Compound	Symmetry	System	Theory	Result
orthorhombic K$_{2}$PdF$_{3}$Cl	Amm2, No. 38	-	PBEsol	Hill-averaged shear modulus G$_{H}$ 11.09 GPa; E$_{VRH}$ 28.33 GPa; VRH Poisson's ratio 0.278; longitudinal sound velocity v$_{l}$ (polycrystalline) 3.277 km s⁻¹; aggregate shear-wave velocity V$_{S}$ 1.818 km s⁻¹
half-Heusler TiPtSn	F-43m	-	PBEsol	Hill-averaged shear modulus G$_{H}$ 60.74 GPa; E$_{VRH}$ 160.8 GPa; stiffness matrix element C11 217.1 GPa; stiffness matrix element C12 118.9 GPa; stiffness matrix element C44 70.04 GPa
CdGaSbSe	R3m	-	PET-OMat-S (machine-learned potential)	Hill-averaged shear modulus G$_{H}$ 20.14 GPa; E$_{VRH}$ 52.15 GPa; stiffness matrix element C11 72.11 GPa; stiffness matrix element C12 28.38 GPa; stiffness matrix element C13 24.34 GPa; stiffness matrix element C33 83.23 GPa
tetragonal CrCu$_{3}$	I4/mmm, No. 139	on the lattice of CrAl3	PET-OMat-S (machine-learned potential)	Hill-averaged shear modulus G$_{H}$ 29.73 GPa; E$_{VRH}$ 76.87 GPa; VRH Poisson's ratio 0.293